transition-state theory on rev-vdW-DF2//r2SCAN+rVV10 (no better than guessing on published processes) gives the initial uptake of bis(ethylcyclopentadienyl)ruthenium after the inhibitor pivalic acid (100 Pa; a full layer wherever it stays) on bare Cu(111) versus methylated amorphous SiO2 (a model of SiOCH), with 2.8 Si-CH3 and 1.4 OH per nm² (precursor at 10 Pa) (remark: this method missed its lab check on sticking probabilities; first steps on ideal surfaces, not a film's selectivity; one patch of a glass that a learned potential made; the slab may have a lower form; this approach missed its lab check on selectivity; uptake on Cu(111) is rough; uptake on SiOCH may be too high) a base-10 logarithm of the uptake rate on Cu(111) relative to SiOCH at 250 °C of -4.2 and a base-10 logarithm of the uptake rate on Cu(111) relative to SiOCH at 350 °C of -4.1.